Calculated properties

formula & symmetry & case & functional & remark & result \\
\hline
zinc-blende BeS & F-43m & - & GW (G₀W₀@PBE) & - & calculated smallest direct gap 7.284 eV \\
LuGaAlN3 & Imm2, #44 & - & PBE & - & mean atomic volume 10.7 A^3/atom \\
Al3PAs2 & I-4m2 & - & PET-MAD-S 1.6+D3(BJ) (machine-learned potential) & - & mean atomic volume 21.8 A^3/atom \\
Mg3SSe2 & P3m1, #156 & -1.5% uniaxial strain along [11-20] & PBEsol & - & calculated energy band gap 2.40 eV \\
senarmontite (Sb2O3) & - & -0.5% biaxial strain in the (001) plane & r2SCAN+D3(BJ) & doubtful & directionally averaged hole effective mass (harmonic mean) 1.950 m0 \\
W2MoS3Se3 & - & two-dimensional structure, +1.2% uniaxial strain in its plane, at right angles to a shortest lattice vector & PBE & doubtful & E_vac − E_VBM 5.31 eV \\
14H-SiC & - & +0.8% uniaxial strain along [11-20] & PBEsol & - & mean transverse normal strain -0.124 % \\
TiMo & Cmmm, #65 & +2.4% shear strain between [100] and [010] & EAM (force field) & doubtful: it relaxed to a cell whose proportions differ from the given one's by over 8%; without LO-TO splitting & highest Γ-point phonon frequency 294 cm^-1 \\
CaMgFeH6 & F-43m, #216 & - & PBE & - & enthalpy of formation -0.41 eV per atom \\
Mg3Cu2O5 & R-3m, #166 & - & LDA & - & density of states within about 0.2 eV of the Fermi energy 1.198 states/eV per atom; maximum local spin moment 0.000 μ_B \\
ordered In0.4Ga0.4Al0.2As & R3m, #160 & R3m order with 14% unlike pairs & MACE-MPA-0 (machine-learned potential) & - & mean atomic volume 26.0 A^3/atom \\
AlB3N2P2 & P3m1, #156 & - & LDA & - & electron effective mass 0.32 m0 \\
SnHfO2S & P4/mmm, #123 & - & PBE & - & electron effective mass 0.14 m0 \\
Ni4TiSiO8 & F-43m, #216 & -0.8% uniaxial strain along [001] & SevenNet-l3i5 (machine-learned potential) & - & mean atomic volume 10.1 A^3/atom \\
Sn3S4Se2 & P3m1, #156 & - & PBE+D3(BJ) & - & electron effective mass 0.34 m0 \\
ordered Sn0.5Ge0.25Si0.25O2 & Cmmm, #65 & - & SCAN & - & calculated energy band gap 1.63 eV \\